First-principles data

When Y-doped layered hexagonal GaN (33.3% of cation sites, layers held flat) (in-plane lattice fixed to that of wurtzite (0001) at +1% biaxial strain, one Ga32Y16N48 special quasirandom structure) is calculated with PBEsol (remark: not checked against measurements), the relative energy (wurtzite film = 0) is 268.1 meV per formula unit.